Calculated properties

Within r²SCAN+rVV10, CuPtS4 (space group C2/c) is found to have a centroid of the phonon DOS of 234 1/cm, a Debye temperature θD from the average phonon frequency of 449 K, a widest phononic band gap of 43 1/cm, a zero-point energy (ZPE) of 43.5 meV atom⁻¹ and a constant-volume specific heat (Cv, 298 K) of 0.340 kJ/(kg K).